Calculated properties

crystal & case & theory & remark & Bader effective charge of silicon in the ground state [e] & Bader charge of Si with the core hole (hole charge included) [e] \\
\hline
clean Si(100)-p(2×2) surface with asymmetric dimers & surface Si atom (bonded to 3 Si, and to Co of the adsorbate; 0.2 Å below the adsorbate-free surface's top heavy atom) beside intact adsorbed CoCp(CO)2, adsorbed at an areal density of 0.85/nm² & r²SCAN on r²SCAN+rVV10 geometries & partly dissociated, with a bond stretched by over 18% & 0.23 & -1.12 \\
(101) surface of α-cristobalite SiO2 with a single-silanol density of 4.9 nm⁻² & surface Si atom (bonded to 3 O, and to F of the adsorbate; 1.4 Å below the adsorbate-free surface's top heavy atom) beside reacted F2 (split into F (on Si) and FHO (with OH from the slab, with no bond to the surface)), adsorbed at an areal density of 0.61/nm² & r²SCAN on r²SCAN+rVV10 geometries & other products may be lower & 3.24 & 3.54 \\